First-principles data

formula  system  theory  remark  weakest principal silicon-29 hyperfine coupling [MHz]  ²⁹Si principal hyperfine coupling constant (intermediate in magnitude) [MHz]  largest-magnitude principal component of A(²⁹Si) [MHz]
Si  Pd(Si), charge -1, spin 1/2, about C1 symmetry, nucleus: Si with 4 Si at 2.35 to 2.36 Å, 6.0 Å from the atom with the most spin  HSE06  not the lowest state that a search found; the ground state is unsure; the isotropic part lacks core polarization  -25.4  -26.1  -37.5
4H-SiC  O(i)–As(Si), 4H polytype, charge 0, spin 1/2, on the quasi-cubic site of Si, about C1 symmetry, nucleus: Si with 1 O at 1.63 Å and 3 C at 1.85 to 1.87 Å, with the most spin  HSE06  this charge is never the stable one; probably depends on the cell's size; the isotropic part lacks core polarization  -92.2  -92.6  -150